First-principles data

The band of the antisymmetric Mo-Cl stretch of Cl bonded to Mo (one mode per cell) at the reacting site after the step O-MoCl4* + NH3 → O-MoCl3(NH2)* + HCl (earlier: MoCl5 binds at O-H and loses Cl as HCl) on (101) surface of α-cristobalite SiO2 with 4.9 Q³ silanols/nm² (supercell cross-section 1.6 nm²) was studied in r2SCAN+rVV10 (remark: not checked against measurements; the product may have lower forms), where its integrated IR absorption intensity per cell, polarised along the surface normal equals 0.6 km/mol.